Within DFT-PBEsol, a (112̄0) slab of rhombohedral Al₂CO (No. 160) (film thickness 8.1 Å) (remark: doubtful: the gap is so narrow that the bands may be crossed or inverted) is found to have a theoretical energy gap of 0.13 eV.

Within rev-vdW-DF2, orthorhombic Sn₂AsBr (No. 31) (remark: doubtful: the gap is so narrow that the bands may be inverted) is found to have an electron effective mass of 0.20 m_e.

A (010) slab of monoclinic CaLa₅ (No. 12) (film thickness 3.8 Å) was studied in DFT-PBE, where its DOS within ~0.2 eV of EF equals 2.172 states/eV per atom.

Within DFT-PBE, a sheet of In6Te3Se2S (remark: doubtful) is found to have a VBM depth below vacuum of 5.58 eV.

A (001) slab of tetragonal PdNiGe (No. 129) (film thickness 18.6 Å) was studied in DFT-r2SCAN, where its work function Φ equals 4.39 eV.

In3GaSe3S (P3m1) was studied in PBE+D3(BJ), where its unit cell dimension a equals 3.921 Å and its unit-cell edge length c equals 16.28 Å.

Within DFT-PBE, a (112̄0) slab of rhombohedral Al₅PAs₃Sb (No. 160) (film thickness 4.1 Å) is found to have an average nearest-neighbor distance of 2.413 Å, a film thickness (nucleus to nucleus) of 3.077 Å and a minimum atomic pair distance r_min of 2.307 Å.

Within DFT (LDA), a neutral Al-on-In antisite in InScAlN3 (P3m1) (24-atom cell, from the pure elements) (remark: doubtful: it includes the strain energy of another functional's geometry) is found to have an energy of formation of -2.30 eV.

Within PBE+D3, I_Te (6-fold site) in monoclinic Sb₂SeTe₂ (No. 12) (1 in every 12 substituted) (remark: doubtful: it includes the strain energy of another functional's geometry) is found to have an energy of substitution of -0.19 eV.

Within rev-vdW-DF2, neutral Mo_Te in trigonal TaMoSe₃Te (No. 156) (24 atoms/cell) is found to have an avg. 1NN radial relaxation around the defect (+ outward, − inward) of -0.132 Å and a maximum host-atom displacement of 0.311 Å.

Within DFT-PBEsol, a neutral H interstitial in Y3Si2I (P-3m1) (24-atom cell) is found to have a DOS within ~0.4 eV of EF of 0.303 states/eV per atom.

A 2D sheet of tetragonal Sn₃ZnO₄ (No. 107) (2 ML) was studied in PBE0@PBE, where its theoretical energy gap equals 2.94 eV.

Within MEAM (force field), Fe3CoNi2 (C2/m) (remark: doubtful: it relaxed to a cell whose proportions differ from the given one's by over 8%) is found to have a lowest zone-centre optic mode frequency (negative when imaginary) of 139.3 cm⁻¹.

Within PBE+D3(BJ), claudetite I (As₂O₃) is found to have a mean bond length at the As site for 3-fold coordination of 1.840 Å.

Within DFT-PBEsol, a neutral I vacancy in a sheet of LaCI (24-atom cell) is found to have a separation of the outermost nuclei along the surface normal of 7.302 Å, an avg. 1NN radial relaxation around the defect (+ outward, − inward) of 0.120 Å and a maximum host-atom displacement of 0.124 Å.

The (010) surface of TaVH (Cm) (6.4 Å film) was studied in DFT-PBEsol, where its work function Φ equals 3.80 eV.

Within DFT-r2SCAN, Ge_Si in Cr3Si-type Mo₃Si (1 in every 8 substituted) is found to have a unit cell dimension a of 4.897 Å, an avg. dopant–NN distance (12 neighbors) of 2.755 Å and a relative change in mean atomic volume of 0.380 %.

Measurements on SiO2 (amorphous) find an ionisation energy of 9.4 eV. Within DFT-PBE, a (100) slab of alpha-cristobalite SiO₂ (film thickness 12.7 Å) is found to have a VBM depth below vacuum of 6.94 eV.

Within RPBE, a thin (100)-oriented layer of TiNiSi₂ (thickness: approx. 8 Å, indexing: ordered cell, substitution: Zr for outermost Ti) is found to have a DOS within ~0.2 eV of EF of 0.390 states/eV per atom.

A (110) slab of cubic MoNiSi (No. 216) (film thickness 9.9 Å) was studied in PET-OMat-S (machine-learned potential), where its surface energy equals 1.62 J/m^2.

Within PET-MAD-S 1.6 (machine-learned potential), a (110) slab of orthorhombic TiNbSi₄ (No. 22) (film thickness 8.4 Å) is found to have a surface energy of 2.59 J/m^2.

A (112̄0) slab of hexagonal GaSe (No. 194) (film thickness 3.8 Å) was studied in PET-OMat-S (machine-learned potential) (remark: doubtful), where its surface energy equals 0.06 J/m^2.

Within r²SCAN+D3(BJ)-ATM, a sheet of SnCuO2 (P4mm) (2 layers) (remark: doubtful) is found to have a work function Φ of 5.42 eV.

The (010) surface of HfTiGe2 (Amm2) (3.8 Å film) was studied in MACE-MPA-0 (machine-learned potential) (remark: doubtful), where its surface energy equals 1.52 J/m^2.

cubic PdCd₃ (No. 221) was studied in DFT-PBEsol, where its unit cell dimension a equals 4.161 Å.

A 2D sheet of trigonal GeSSe (No. 156) (1-layer) was studied in PBE+D3(BJ) (remark: doubtful), where its E_vac − E_CBM equals 5.48 eV.

In experiments on GeO2 (P3221), the band gap is 6.6 eV (hexagonal, quartz type). Within DFT-PBEsol, α-quartz GeO₂ is found to have a theoretical energy gap of 3.52 eV.

A (010) slab of orthorhombic YAlGe (No. 63) (film thickness 15.5 Å) was studied in DFT-PBEsol (remark: doubtful), where its DOS within ~0.2 eV of EF equals 0.357 states/eV per atom.

tetragonal WTiO₄ (No. 113) was studied in optB88-vdW, where its DOS within ~0.4 eV of EF equals 0.499 states/eV per atom.

A neutral Se vacancy in trigonal Se (P3221) (27-atom cell, from the pure elements) was studied in PBE+D3(BJ) (remark: doubtful), where its energy of formation equals 1.31 eV.

Within DFT-PBEsol, cubic LiCa₃ (No. 221) is found to have an average volume per atom of 36.1 Å³ per atom.

As measured, AgInSe2 (I-42d) has a band gap of 1.24 eV (chalcopyrite). chalcopyrite AgInSe₂ (No. 122) was studied in DFT-r2SCAN, where its theoretical largest eigenvalue gap in the neighborhood of the Fermi level equals 0.380 eV and its theoretical HOMO-LUMO energy gap ΔEHL equals 0.380 eV.